Calculated properties

Task: estimate the r²SCAN result for Y6C2ON2 [C2/m].
Answer: plasma frequency 1.65 eV, rms Fermi velocity 2.52 ×10⁵ m/s, resistivity times mean free path 52.5 ×10⁻¹⁶ Ω m², lowest plasma frequency 1.43 eV, highest plasma frequency 1.85 eV and resistivity times mean free path along best axis 38.6 ×10⁻¹⁶ Ω m²

Q: What does HSE give for RbTl3Cr2Cl9 [P-3m1]?
A: The calculated least direct gap is 0.50 eV and the calculated band gap with spin-orbit coupling is 0.50 eV.

As measured, CdP4 (P21/c) has a density of 3.9 g/cm³ (monoclinic).
Q: What does r²SCAN give for CdP4 [P21/c]?
A: The shear modulus is 32.4 GPa, the Young's modulus is 83.2 GPa, the Poisson ratio is 0.28, the density is 3.79 g/cm³, the hydrostatic bulk modulus is 63.9 GPa and the universal anisotropy index is 0.57.

Q: What does r²SCAN give for HgPdTeO6 [P-31c]?
A: The formation energy is -0.74 eV per atom.

Q: What does r2SCAN+rVV10 give for C10H12Co2N2O10 [P21/c]?
A: The electron density of states mass is 9.6 m_e, the effective density of conduction states at 300 K is 7.4e+20 per cm³, the distance to the next conduction band of its spin is 0.00 eV, the hole density of states mass is 18 m_e, the effective density of valence states at 300 K is 1.9e+21 per cm³ and the distance to the next valence band of its spin is 0.00 eV.

Task: estimate the r²SCAN result for ScMg5Rh6 [Cmmm].
Answer: permittivity at 633 nm (ε1) -3.7 and permittivity at 633 nm (ε2) 14

Q: What does r²SCAN give for Zr5Sn3P [P63/mcm]?
A: The calculated band gap is 0.00 eV.

Task: estimate the r²SCAN result for La2PtIn [Cmcm].
Answer: mean Bader basin volume (La) 24.8 Å³, mean Bader basin volume (Pt) 33.0 Å³ and mean Bader basin volume (In) 35.4 Å³

Q: What does r²SCAN give for SrTiTaIr2 [I-4m2]?
A: The plasma frequency is 3.01 eV, the rms Fermi velocity is 3.27 ×10⁵ m/s, the resistivity times mean free path is 18.8 ×10⁻¹⁶ Ω m², the lowest plasma frequency is 2.92 eV, the highest plasma frequency is 3.18 eV and the resistivity times mean free path along best axis is 15.0 ×10⁻¹⁶ Ω m².

Q: What does r²SCAN give for Zn2BeO3 [Imm2]?
A: The hole mass (along a) is 0.57 m_e, the hole mass (along c) is 2.1 m_e and the hole mass (along b) is 17 m_e.

Task: estimate the r2SCAN+rVV10 result for PaSeSBr [P3m1].
Answer: energy above hull 104 meV/atom, cohesive energy 5.05 eV/atom, density 6.01 g/cm³ and formation energy with spin-orbit coupling -1.530 eV/atom

Task: estimate the r²SCAN result for Sc4TcTl3 [P4/mmm].
Answer: mean Bader charge (Sc) 1.40 e, mean Bader charge (Tc) -1.73 e and mean Bader charge (Tl) -1.29 e

Task: estimate the r²SCAN result for SrNiAuGa2 [P4/nmm] (remark: metallic, and in good metals electrons carry most of the heat).
Answer: bulk over shear modulus 3.38, longitudinal sound speed 3.69 km/s, transverse sound speed 1.70 km/s, mean sound speed 1.91 km/s, Debye temperature 211 K and minimum lattice thermal conductivity 0.54 W/(m K)

Task: estimate the r2SCAN+U result for MnIrO4 [Pnc2].
Answer: volume 10.0 Å³ per atom

Task: estimate the r²SCAN result for Sc8PdAu2 [C2/m].
Answer: field gradient Vzz (Pd) 3.38 ×10²¹ V/m², field gradient's asymmetry (Pd) 0.97, quadrupole coupling size (Pd) 53.9 MHz and highest NQR line (Pd) 14.3 MHz

Task: estimate the r2SCAN+U result for PuTiO5 [C2/m].
Answer: magnetic moment 0.00 μB per atom